Computed values

RbHSO$_{4}$ [P2$_{1}$/c] | PBEsol | average distance from the Rb site to its 12 nearest neighbors 3.150 angstrom